| crystal | space group | system | theory | remark | result |
|---|---|---|---|---|---|
| Si(100)-(2×1), with one H on each dimer atom | - | band of the C-H stretch of CH bonded to two C (2 modes per cell) at the reacting site after the step Si-H* + Ir(acac)3 → Si-Ir(acac)2* + Hacac, 1.2 nm² cell | rev-vdW-DF2 | the product may have lower forms | mean internuclear distance r of the bonds taking part in the stretch 1.092 Å |
| RhAl(001)/PbZr0.5Ti0.5O3(001)/RhAl(001) capacitor (P4mm film, Rh-terminated electrodes) under short-circuit boundary conditions | - | 17 cation planes thick, ending in PbO, ordered alloy, CsCl-type RhAl strained to fit the film, abrupt single-domain model, at the interface that the polarization points toward | r2SCAN+rVV10 | not checked against measurements; the electrode is strained by up to 5.2% | film–electrode spacing, measured from the outermost cations to the first electrode plane 2.50 Å; first-layer buckling of the electrode 0.15 Å; Bader charge per unit area of the electrode half nearer the interface -1.13 e/nm²; ⟨q_Bader⟩ of the film's outermost O atoms -1.21 e; largest outward offset of the film's O from its terminal cation layer -0.14 Å |
| HfNBr3 on Hf/N-terminated HfN(100) | - | - | rev-vdW-DF2 | - | nearest surface N distance from adsorbate Hf 2.15 Å; d_min(Hf_ads-Hf_surf) 3.00 Å; nearest surface Hf distance from adsorbate Br 2.75 Å; nearest surface Hf distance from adsorbate N 1.97 Å; d_max(Hf-Br) within the adsorbate 2.88 Å; adsorbate Hf–N bond length 1.89 Å |
| the reaction SiF2I2* → SiF2I* + I* on Si-terminated Mo5Si3(110) | - | - | rev-vdW-DF2 | - | d_TS(Si-I), breaking bond 2.79 Å; magnitude of the imaginary vibrational wavenumber at the saddle point, slab kept rigid 71 cm^-1; q_Bader(ads) at the TS -0.22 e; change in forward activation energy on including zero-point energy -0.02 eV |
| a-InGaZnO (In:Ga:Zn = 2:1:2) | - | Ga atom (bonded to 4 O; 3.57 Å from the defect) (the lower in shift of 2 such) at an O vacancy (charge 0; the missing O was bonded to 2 In and 1 Zn; nearest metals In at 1.7 Å, In at 1.9 Å, Zn at 2.0 Å, Zn at 2.9 Å and Ga at 3.6 Å) | r2SCAN | not checked against measurements; a learned potential made the glass; with the core hole its sign may differ | initial-state gallium 1s core-electron binding energy minus its mean value in the film without defects 0.21 eV; initial-state Ga 1s core-level binding energy shift relative to the same atom in the defect-free structure 0.04 eV |
| a-InGaZnO (In:Ga:Zn = 1:3:6) | - | O atom (bonded to 1 In and 2 Ga; 3.20 Å from the defect) at an O vacancy (charge 0; the missing O was bonded to 1 Ga and 3 Zn; nearest metals Ga at 1.6 Å, Zn at 1.7 Å, Zn at 1.8 Å, Zn at 2.7 Å and Zn at 3.0 Å) | r2SCAN | such values missed their lab check; a learned potential made the glass | C_Q(¹⁷O) 4.98 MHz; η_Q 0.28 |
| HfO2 (polar orthorhombic Pca2₁) doped with Sc on 6.25% of the cation sublattice and charge-balanced by vacancies on 1.56% of O sites | - | Hf30Sc2O63 SQS supercell, one configuration, matched to the polar phase's (111) plane at -2% biaxial strain, own lowest-energy orientation | HSE06 on r2SCAN+rVV10 geometries | not checked against measurements | film energy relative to the polar orthorhombic phase (Pca2_1) film -1.4 meV per formula unit |
| a-InGaZnO (In:Ga:Zn = 2:1:3) | - | In atom (bonded to 5 O; 2.86 Å from the defect) at interstitial H (charge -1; as H on metal; nearest metals Ga at 1.6 Å, In at 2.1 Å, In at 2.9 Å, Zn at 3.4 Å and Ga at 3.7 Å) | r2SCAN | such values missed their lab check, which had only other elements; a learned potential made the glass; usually not the lowest form at this charge; includes a lasting rearrangement of the glass; the sign means little, as η is near 1 | nuclear quadrupole interaction constant C_Q(¹¹⁵In) -248 MHz; η_Q 0.98 |
| rutile GeO2 | P42/mnm | P on O's site | r2SCAN | - | phosphorus Bader net charge at a total defect charge of +7 3.90 e |
| MgZnO2 (Pmc2₁) with F replacing 1.56% of the O atoms, a dopant density of 6.6×10²⁰ cm⁻³ | - | ordered alloy, periodic array of neutral dopants, site beside 2 Mg and 2 Zn, at the undoped r2SCAN lattice, site symmetry m, no spin-orbit coupling | TASK on r2SCAN geometries | the same calculation in HSE06 missed its lab check; another form is close in energy, and other methods may prefer it | E_F relative to the VB edge 4.362 eV; shift of the absorption edge to higher energy 0.589 eV; optical (conductivity) effective mass of electrons 0.465 mₑ; unscreened plasma frequency 1.40 eV |
| beta-Si3N4 | - | Ta at the Si position (Ta_Si), charge -1, atom: N with 2 Si at 1.68 to 1.70 Å and 1 Ta at 1.99 Å, 2.0 Å from the defect | r2SCAN ΔSCF | such values missed their lab check; the ground state's spin is unsure | N 1s XPS chemical shift vs. the equivalent site in the defect-free crystal -1.11 eV; N 1s binding energy minus its site-averaged value in the defect-free lattice -1.41 eV; initial-state component of the nitrogen 1s XPS chemical shift, referenced to the same crystallographic site in the defect-free host -0.79 eV; final-state contribution to the N 1s core-level shift relative to the same site in the perfect crystal -0.32 eV |
| the reaction Ir(C2H4)2(Cp)* + O* → Ir(cyclo[CCHCHCHCH])(C2H4)2* + OH* on Ir(111) precovered with 5.0 O per nm² | - | 1.61 nm² cell | harmonic transition-state theory on RPBE//rev-vdW-DF2 | a lower path, on which other bonds change too, may exist; may be too fast, as any rise to the separated fragments isn't counted | 200 °C forward rate constant per site at unit coverages, log10(k/s⁻¹) 5.9; 300 °C forward rate constant per site at unit coverages, log10(k/s⁻¹) 7.1; 400 °C forward rate constant per site at unit coverages, log10(k/s⁻¹) 8.0 |
| C-type Y2O3 | - | Ge at the Y position (Ge_Y), charge 0, spin 1/2, on the Y site with 6 O at a mean 2.28 Å, about C3 symmetry, nucleus: Y with 6 O at 2.26 to 2.31 Å, 5.17 Å from the atom with the most spin, mean of 3 alike | r2SCAN on HSE06 geometries | this charge is never the stable one; the isotropic part lacks core polarization | isotropic HFCC of ⁸⁹Y -0.66 MHz; anisotropic ⁸⁹Y hyperfine parameter b (A∥ = a + 2b) -0.03 MHz |
| amorphous In-Ga-Zn oxide (In:Ga:Zn = 3:1:2) | - | In atom (with a share of the trapped electrons; neighbours O at 2.03, 2.13, 2.13, 2.30 and 2.40 Å; nearest metal In at 2.90 Å; 2.17 Å from the defect) at an O vacancy (charge 0; the missing O was bonded to 4 In; nearest metals In at 2.0 Å, In at 2.1 Å, In at 2.2 Å, In at 2.6 Å and Ga at 3.5 Å) | r2SCAN | such values missed their lab check, which had only other elements; a learned potential made the glass; includes a lasting rearrangement of the glass | nuclear quadrupole interaction constant C_Q(¹¹⁵In) 293 MHz; η_Q 0.57 |
| gaseous Ge(OH)2 | - | name: dihydroxogermanium | binary-encounter-Bethe (BEB) theory on G0W0 levels//ωB97X-D3(BJ) | not checked against measurements | total electron-impact ionization cross section at 12 eV 0.225 Å²; total electron-impact ionization cross section at 15 eV 1.04 Å²; total electron-impact ionization cross section at 20 eV 2.59 Å²; total electron-impact ionization cross section at 30 eV 4.84 Å²; total electron-impact ionization cross section at 50 eV 6.80 Å²; total electron-impact ionization cross section at 70 eV 7.32 Å² |
| rhombohedral perovskite AlLaO3 | - | defect pair of Sr at the La position and H at an interstitial site (Sr_La–H_i), charge 0, C1 symmetry, local vibrational mode: the 2nd highest of 3, a bend or wag of H across its bond to O | RPBE at r2SCAN's lattice | - | harmonic wavenumber ν̃ 1123 cm^-1 |
| corundum (Al2O3) | - | defect pair of F at the O position and an O vacancy (F_O–V_O), spin state with total moment 0 μB for defect charge -1 and 1 μB for defect charge -2 | r2SCAN | a lower electronic state was found; the same atoms are lower as another defect; such values missed their lab check | Franck–Condon relaxation energy in charge state -1 after a vertical transition from charge state -2 1.43 eV; Huang-Rhys parameter for charge state -1, from the relaxed geometry of charge state -2 24; ħω_eff, charge state q = -1, along the -1/-2 configuration coordinate 51 meV; ħω_eff, charge state q = -2, along the -1/-2 configuration coordinate 49 meV; PL FWHM (0 K, hole capture, initial charge -2) 0.72 eV |
| TiB2 | P6/mmm | Pt on Ti's site | r2SCAN | - | net Bader charge of platinum -0.17 e; local magnetic moment on Pt 0 Bohr magnetons; relaxation volume 3.2 Å^3; shortest Pt-B interatomic distance 2.42 Å; shortest Pt-Ti interatomic distance 3.02 Å |
| wurtzite GaN | - | defect pair of Li at the Ga position and Li at an interstitial site (Li_Ga–Li_i), charge +1, spin 1, about Cs symmetry, nucleus: N with 3 Ga at 1.94 to 1.98 Å and 1 Li at 1.96 Å, with the most spin, mean of 2 alike | r2SCAN on HSE06 geometries | - | ¹⁴N nuclear quadrupole coupling constant 3.19 MHz; net unpaired spin inside the atomic Voronoi polyhedron 0.649 electrons |
| IrO2 | P42/mnm, No. 136 | migration of the C interstitial, at the energy minimum C displaces one O atom and sits on its lattice site | RPBE on rescaled r2SCAN geometries | not checked against measurements | migration barrier for 3D diffusion without ZPE correction 2.22 eV; energy barrier to diffusion in 3D with zero-point vibrational energy from r2SCAN 2.19 eV |
| ZnGaInO4 | P2/m, No. 10 | O vacancy (V_O), Ga and Zn ordered in rows, charge +1, spin 1/2, on the O site with 3 In and 1 Zn at a mean 2.12 Å, about Cs symmetry, nucleus: O with 2 Ga at 1.90 Å and 1 Zn at 1.94 Å, 3.21 Å from the atom with the most spin | HSE06 | this charge is never the stable one | a_iso(¹⁷O) -24.7 MHz; anisotropic ¹⁷O hyperfine coupling constant b (A∥ = a + 2b) -3.16 MHz; nuclear quadrupole coupling constant of ¹⁷O 5.60 MHz; quadrupolar asymmetry parameter η_Q 0.17; net unpaired spin inside the atomic Voronoi polyhedron 0.025 electrons; s-projected spin magnetization within the atom's PAW sphere 0.003 electrons |
| missing O atom with 2 H atoms added, near the boundary of amorphous Al2O3 on amorphous SiO2 | - | 2.6 angstroms inside the Al2O3 (amorphous) from interface 1 | HISS | one site in one model; the passivant doesn't stay bonded at the defect; not checked against measurements | E_B (positive = exothermic binding) from 2 atomic H, same charge +1 on both sides of the reaction 3.89 eV |
| a-InGaZnO (In:Ga:Zn = 5:1:3) | - | O atom (of a hydroxyl; neighbours In at 2.12 Å (which has 5 O), In at 2.25 Å (6 O), In at 2.44 Å (6 O); H at 1.042 Å; 1.04 Å from the defect) at interstitial H (charge +1; as a hydroxyl; nearest metals In at 2.6 Å, In at 2.6 Å, In at 2.7 Å, In at 2.7 Å and In at 2.8 Å) | LAK ΔSCF on r2SCAN geometries | a learned potential made the glass; without the cell's charged background, about 0.2 eV higher per unit of positive charge | ΔE_B(O 1s) with respect to the pristine-film O average 1.11 eV |
| Cd-doped GaP (F-43m, 6.25% of Ga sites substituted, 1.5×10²¹ cm⁻³) | - | periodically repeated neutral dopants, lattice constants fixed at the undoped r2SCAN values, no SOC | LAK on r2SCAN geometries | not checked against measurements | energy difference between the valence band edge and the Fermi level (E_v − E_F) 0.272 eV; conduction band minimum relative to the Fermi level 2.438 eV |
| amorphous HfO2 with 6.7 OH groups/nm² | - | surface Hf atom (bonded to 6 O, and to Se of the adsorbate; 3.3 Å below the adsorbate-free surface's top heavy atom) beside intact adsorbed H2Se, adsorbed at an areal density of 0.84/nm² | r2SCAN on r2SCAN+rVV10 geometries | one small patch, and a learned potential made the glass | Hf Bader charge (ground state) 2.59 e; Bader charge on core-ionised Hf, counting the hole's positive charge 2.72 e |
| Ru | P63/mmc, No. 194 | brittle cleavage along a (0001) sheet of Mo solutes occupying Ru lattice sites, 1 Mo per 4 primitive in-plane unit cells (planar density 3.95 × 10¹⁴ cm⁻²), electrically neutral cell, fracture plane between layers initially 2.13 Å apart | r2SCAN | - | cleavage stress σ at an opening of 2.2 Å (unrelaxed) 7.93 GPa |
| the gas-phase dissociative electron attachment e⁻ + NbF5(NCMe) → NbF4(NCMe)⁻ (rearranged) + F | - | NCMe: acetonitrile | PBE0-D3(BJ)//ωB97X-D3(BJ) | not checked against measurements | E_th (thermochemical, 0 K) 2.90 eV |
| antipolar orthorhombic (Pbca) HfO2 doped with 12.5 cat.% Ce | - | Hf28Ce4O64 SQS supercell, one configuration, matched to the polar phase's (001) plane at 0% biaxial strain, own lowest-energy orientation | LDA | not checked against measurements | short lattice constant of the pseudocubic cell 5.032 Å; intermediate pseudocubic lattice parameter 5.048 Å; largest pseudocubic lattice parameter 5.218 Å |
| the fourth transition state in the aqueous cleavage of the Si-Si bond of SiH2-SiH2 in the ring SiH2(SiH2)5 (a cluster model of amorphous silicon) by F⁻ | - | 3 further explicit waters, etchant at 1 mol/L, associative path; at this point: H transfer | ωB97M-V/SMD//B3LYP-D4 | - | q_IAO(central Si) 0.93 e; IAO partial charge of the leaving silicon atom -0.08 e |
| Re_3/1T-SnS2 (monolayer) | - | putative ground state, reactive adsorption included | PBEsol | the same calculation in r2SCAN+rVV10 missed its lab check; it reacts with the surface, and a lower structure may well be missing | formation energy per metal atom (reference: bulk metal) 1.29 eV; mean adsorption energy per atom relative to free atoms (positive = exothermic) 7.49 eV |
| In2O3 (amorphous) | - | In atom (bonded to 5 O; 3.38 Å from the defect) at an O vacancy (charge 0; the missing O was bonded to 3 In; nearest metals In at 1.9 Å, In at 2.0 Å, In at 2.3 Å, In at 2.5 Å and In at 3.4 Å) | r2SCAN | such values missed their lab check, which had only other elements; a learned potential made the glass; it may ionize in a larger cell; includes a lasting rearrangement of the glass | nuclear quadrupole interaction constant C_Q(¹¹⁵In) -206 MHz; η_Q 0.71 |
| gaseous SiMe2(NiPr2) | - | name: (diisopropylamido)dimethylsilicon | binary-encounter-Bethe (BEB) theory on G0W0 levels//ωB97X-D3(BJ) | not checked against measurements | total electron-impact ionization cross section at 8 eV 0.295 Å²; total electron-impact ionization cross section at 10 eV 0.874 Å²; total electron-impact ionization cross section at 12 eV 1.74 Å²; total electron-impact ionization cross section at 15 eV 4.71 Å²; total electron-impact ionization cross section at 20 eV 11.8 Å²; total electron-impact ionization cross section at 30 eV 21.7 Å² |